DFT results

1. B19 TiPt (Pmma), (110) surface, 8.2 Å film: PBEsol WF 4.37 eV
2. barium gallium iron selenide (Ba4GaFeSe2) (Pm, #6): SOGGA (remark: doubtful: it includes the strain energy of another functional's geometry) formation energy referenced to the Cmcm phases of Ba2GaSe and Ba2FeSe 11.19 meV per atom
3. nickel selenide (NiSe2), sheet: PBEsol IP 4.95 eV
4. magnesium copper phosphide (MgCuP) (P4/nmm, #129), (0 0 1)-oriented surface, 6.1 Å thick film: r²SCAN IP 3.07 eV
5. hafnium nickel silicide (Hf3Ni4Si4) (Immm, #71): HISS DOS within ~0.4 eV of E_F 0.228 states/eV per atom
6. Sr-Pd-Au compound SrPd3Au2 (P6/mmm, #191), neutral Au_Pd center, 36 atoms per supercell, pure elements as reference: r²SCAN formation energy E_f -0.25 eV
7. ordered CsBr0.6I0.4 (C2/m, #12), neutral V_Br center (5-fold site), 30 atoms/cell: r²SCAN total magnetization of the cell 1 μ_B, largest single-site spin moment (m_max) 0.030 μ_B
8. yttrium scandium copper sulfide (YSc4CuS8) (R3m, #160), P_S center (next to 1 Cu and 3 Sc), substituted fraction x = 1/16: HSE06 computed largest gap near E_F 1.564 eV, computed energy gap between occupied and unoccupied states 0.000 eV
9. Zr2Ni2Ag (P4/mbm), (100) surface, 10.5 Å film: PET-OMat-S (machine-learned potential) surface energy 1.72 J/m2
10. Sr3Ga2O6 (I4/mmm): PBEsol (remark: without LO-TO splitting) top zone-centre optical mode 635 cm⁻¹
11. palladium telluride (PdTe2) (P-3m1, #164), Ag_Pd center, substituted fraction x = 1/9: r²SCAN length of lattice vector a 4.094 Å, cell parameter along the c axis 5.205 Å, mean distance between the dopant and its 6 nearest neighbours 2.859 Å, relative change in volume per atom 0.772 %
12. Cu7Ge (Fm-3m), neutral Cu vacancy (next to 12 Cu), 32-atom cell: r2SCAN+SOC DOS within ~0.4 eV of E_F 0.270 states/eV per atom
13. strontium tin oxide (SrSnO3) (Imma, #74), Rb_Sr center, substituted fraction x = 1/6: PBEsol computed largest gap near E_F 1.754 eV, computed energy gap between occupied and unoccupied states 0.000 eV [observed: undoped SrSnO3 (Pnma): band gap 4.0 eV (approximate value)]
14. Sc2AsTe (C2/m): PBEsol DOS within ~0.4 eV of E_F 0.450 states/eV per atom
15. K4NaAt5 (R-3m): PET-MAD-S 1.6 (machine-learned potential) enthalpy of formation -1.53 eV atom⁻¹
16. strontium nickel germanide (SrNi3Ge2) (P63/mmc, #194): HSE06 (remark: doubtful: it includes the strain energy of another functional's geometry) enthalpy of formation -0.46 eV atom⁻¹